Formula  System  Functional  Remark  Result
am-In2O3  hydroxyl's O at interstitial H (charge +1)  r²SCAN with a full core hole  such values missed their lab check; a learned potential made the glass; some sites aren't minima in HSE06; some sites include a lasting rearrangement of the glass  shift of the centroid of the O K-edge absorption (relative to the same atom without the defect, mean over 29 sites) 1.05 eV; shift of the centroid of the O K-edge absorption (relative to the same atom without the defect, lowest of 29 sites) 0.60 eV; shift of the centroid of the O K-edge absorption (relative to the same atom without the defect, highest of 29 sites) 1.81 eV; scatter (1σ) of the shift of the centroid of the O K-edge absorption (over 29 sites) 0.25 eV; shift of the centroid of the O K-edge absorption (relative to the same atom without the defect, mean over the 6 sites where it's bonded to 2 In) 1.13 eV; shift of the centroid of the O K-edge absorption (relative to the same atom without the defect, mean over the 22 sites where it's bonded to 3 In) 1.03 eV
Ga-Zn-O in the amorphous phase (Ga:Zn at. ratio 1:2)  O atom (of those within 4 Å) whose 1s level changes most at an O vacancy (charge +2)  r²SCAN with half a core hole  such values missed their lab check; a learned potential made the glass; most sites include a lasting rearrangement of the glass  shift of the centroid of the O K-edge absorption (relative to the same atom without the defect, mean over 31 sites) -0.09 eV; shift of the centroid of the O K-edge absorption (relative to the same atom without the defect, lowest of 31 sites) -0.73 eV; shift of the centroid of the O K-edge absorption (relative to the same atom without the defect, highest of 31 sites) 0.51 eV; scatter (1σ) of the shift of the centroid of the O K-edge absorption (over 31 sites) 0.26 eV; shift of the centroid of the O K-edge absorption (relative to the same atom without the defect, mean over the 5 sites where it's bonded to 2 Ga and 1 Zn) -0.07 eV; shift of the centroid of the O K-edge absorption (relative to the same atom without the defect, mean over the 4 sites where it's bonded to 2 Ga and 2 Zn) -0.14 eV
a-InGaZnO4 model prepared by cooling at 270 K/ps  O atom (of those within 4 Å) whose 1s level changes most at an O vacancy (charge +2)  LAK with a full core hole on r²SCAN geometries  such values missed their lab check; a learned potential made the glass; some sites aren't minima in HSE06; some sites include a lasting rearrangement of the glass  shift of the centroid of the O K-edge absorption (relative to the same atom without the defect, mean over the 6 sites where it's bonded to 1 In and 2 Ga) -0.19 eV; shift of the centroid of the O K-edge absorption (relative to the same atom without the defect, mean over the 5 sites where it's bonded to 1 In, 1 Ga and 2 Zn) -0.05 eV
amorphous In-Zn oxide (In:Zn = 1:1)  hydroxyl's O at interstitial H (charge +1)  r²SCAN with half a core hole  such values missed their lab check; a learned potential made the glass; some sites aren't minima in HSE06; some sites include a lasting rearrangement of the glass  shift of the centroid of the O K-edge absorption (relative to the same atom without the defect, mean over the 6 sites where it's bonded to 1 In and 2 Zn) 1.45 eV; shift of the centroid of the O K-edge absorption (relative to the same atom without the defect, mean over the 4 sites where it's bonded to 3 Zn) 1.37 eV
In-Ga-Zn oxide (amorphous, 2:3:1 metal atomic ratio)  O atom (of those within 4 Å) whose 1s level changes most at an O vacancy (charge +2)  LAK with a full core hole on r²SCAN geometries  such values missed their lab check; a learned potential made the glass; some sites include a lasting rearrangement of the glass  shift of the centroid of the O K-edge absorption (relative to the same atom without the defect, mean over 36 sites) -0.17 eV; shift of the centroid of the O K-edge absorption (relative to the same atom without the defect, lowest of 36 sites) -1.11 eV; shift of the centroid of the O K-edge absorption (relative to the same atom without the defect, highest of 36 sites) 0.27 eV; scatter (1σ) of the shift of the centroid of the O K-edge absorption (over 36 sites) 0.29 eV; shift of the centroid of the O K-edge absorption (relative to the same atom without the defect, mean over the 8 sites where it's bonded to 2 In and 1 Ga) -0.06 eV; shift of the centroid of the O K-edge absorption (relative to the same atom without the defect, mean over the 5 sites where it's bonded to 2 In, 1 Ga and 1 Zn) -0.43 eV
amorphous Ga-Zn oxide (Ga:Zn = 1:1)  hydroxyl's O at interstitial H (charge +1)  LAK with a full core hole on r²SCAN geometries  such values missed their lab check; a learned potential made the glass; some sites include a lasting rearrangement of the glass  shift of the centroid of the O K-edge absorption (relative to the same atom without the defect, mean over 32 sites) 0.91 eV; shift of the centroid of the O K-edge absorption (relative to the same atom without the defect, lowest of 32 sites) 0.52 eV; shift of the centroid of the O K-edge absorption (relative to the same atom without the defect, highest of 32 sites) 1.48 eV; scatter (1σ) of the shift of the centroid of the O K-edge absorption (over 32 sites) 0.23 eV; shift of the centroid of the O K-edge absorption (relative to the same atom without the defect, mean over the 6 sites where it's bonded to 2 Ga) 1.07 eV; shift of the centroid of the O K-edge absorption (relative to the same atom without the defect, mean over the 12 sites where it's bonded to 1 Ga and 1 Zn) 0.87 eV